Computed values

Dy12Co2In3 (I4/mmm) by PBE => enthalpy of formation -0.27 eV per atom
TiCoK2O4 (Pmm2, #25) by vdW-DF-C09 (remark: doubtful: it includes the strain energy of another functional's geometry) => enthalpy of formation -2.11 eV per atom
ReSSe (P-6m2, #187) by LDA (remark: doubtful: it includes the strain energy of another functional's geometry) => enthalpy of formation -0.30 eV per atom
CoPdGeSi (P4mm) by LDA => enthalpy of formation -0.36 eV per atom
MnCdSeTe (Cm, #8) by LDA (remark: doubtful: it includes the strain energy of another functional's geometry) => enthalpy of formation -0.09 eV per atom
ZnCd2Se3 (Imm2, #44) by r2SCAN => enthalpy of formation -0.78 eV per atom
Hf2ZrSiO8 (I-42m) by PBE (remark: doubtful: it includes the strain energy of another functional's geometry) => enthalpy of formation -3.32 eV per atom
Tl2MnCoI6 (P-3m1) by PET-OMat-S (machine-learned potential) => enthalpy of formation -0.48 eV per atom